First-principles data

With HSE06 at r²SCAN's lattice, we obtain for Si on C's site in 4H-SiC (P63mc) (4H polytype, charge 0, C3v symmetry) an average Si–Si bond length over 4 bonds to the defect Si of 2.148 Å.